First-principles data

compound  space group  case  method  result
Zn₃Al₅  R-3m  -  LDA  calculated band-gap energy 0.0 eV
Mg₂HgZn₃S₆  Cm  neutral Zn vacancy defect (Vac_Zn) (site 3 of 3), supercell size: 36 atoms, reference: pure elements  PBEsol  energy of formation 3.8 eV
Zr₄Zn₃Al(110) surface  P4/mmm  6.5 Å thick  optPBE-vdW  DOS within ~0.2 eV of E_F 1.118 states/eV per atom
AcAt3  -  (0001) film, about 12 Å thick, with I for the outermost At  sX-LDA  calculated minimum direct energy gap 2.998 eV